Al8BiP7 (F-43m)
functional: DFT-r2SCAN
high-frequency dielectric constant ε_∞ (r2SCAN): 8.03